DFT results

* AlBAs2 [Pmm2]: GLLB-SC calculated E_gap 1.0 eV